{"formula": "non-crystalline 26.7Al2O3·47.3SnO2·15.3In2O3·10.7Ga2O3", "xc": "r2SCAN+rVV10", "remark": "a learned potential made the glass", "density [g/cm³]": 5.365, "Young's modulus [GPa]": 126, "mean coordination of the cations": 5.18, "mean bond length [Å]": 1.974, "formation energy [eV/atom]": -2.26}
{"formula": "non-crystalline 50In2O3·33.3WO3·9.2Ga2O3·7.5Al2O3", "xc": "r2SCAN with HSE06's shift", "remark": "a learned potential made the glass", "computed Tauc gap [eV]": 3.60, "refractive index at 633 nm": 2.028}
{"formula": "non-crystalline 95ZrO2·5SrO", "xc": "r²SCAN", "remark": "a learned potential made the glass", "static dielectric constant": 22.3}
{"formula": "amorphous Ge26Se39S35", "xc": "r²SCAN", "remark": "a learned potential made the glass", "static dielectric constant": 6.52}
{"formula": "a-Co48Fe40B12", "xc": "r²SCAN", "remark": "a learned potential made the glass", "density [g/cm³]": 8.042, "mean coordination": 12.4, "mean bond length [Å]": 2.483, "formation energy [eV/atom]": 0.0371}
{"formula": "non-crystalline Ge6Te74Se20", "xc": "r2SCAN with HSE06's shift", "remark": "a learned potential made the glass", "refractive index at 1550 nm": 4.539}
{"formula": "amorphous Zr62Hf20Si18 oxide", "xc": "r²SCAN", "remark": "a learned potential made the glass", "static dielectric constant": 19.9}
{"formula": "non-crystalline Ge24Se76", "xc": "r2SCAN+rVV10", "remark": "a learned potential made the glass", "density [g/cm³]": 4.117, "Young's modulus [GPa]": 13.7, "mean coordination": 2.48, "mean bond length [Å]": 2.376, "formation energy [eV/atom]": -0.136}
{"formula": "non-crystalline 47.1Ga2O3·27.9ZnO·25SiO2", "xc": "r2SCAN+rVV10", "remark": "a learned potential made the glass", "density [g/cm³]": 4.701, "Young's modulus [GPa]": 99.3, "mean coordination of the cations": 4.36, "mean bond length [Å]": 1.860, "formation energy [eV/atom]": -2.13}
{"formula": "non-crystalline 58.5SiO2·17K2O·24.6MgO", "xc": "r²SCAN", "remark": "a learned potential made the glass", "static dielectric constant": 6.31}
{"formula": "non-crystalline Al0.7Hf0.3O0.967N0.455", "xc": "r2SCAN+rVV10", "remark": "a learned potential made the glass", "density [g/cm³]": 5.672, "Young's modulus [GPa]": 175, "mean coordination of the cations": 4.87, "mean bond length [Å]": 1.948, "formation energy [eV/atom]": -2.72}
{"formula": "non-crystalline Ge30As35Se35", "xc": "r2SCAN with HSE06's shift", "remark": "a learned potential made the glass", "refractive index at 1550 nm": 3.665}
{"formula": "non-crystalline (ZnO)0.71(SnO2)0.29", "xc": "r2SCAN with HSE06's shift", "remark": "a learned potential made the glass", "refractive index at 633 nm": 2.090}
{"formula": "amorphous Sn51Al38In11 oxide", "xc": "r2SCAN+rVV10", "remark": "a learned potential made the glass", "density [g/cm³]": 5.636, "Young's modulus [GPa]": 139, "mean coordination of the cations": 5.41, "mean bond length [Å]": 1.995, "formation energy [eV/atom]": -2.25}
{"formula": "a-Co66Hf20Ni14", "xc": "r²SCAN", "remark": "a learned potential made the glass", "density [g/cm³]": 10.78, "mean coordination": 12.4, "mean bond length [Å]": 2.628, "formation energy [eV/atom]": -0.0929}
{"formula": "amorphous In84Zn16 oxide", "xc": "r2SCAN with HSE06's shift", "remark": "a learned potential made the glass", "refractive index at 633 nm": 2.167}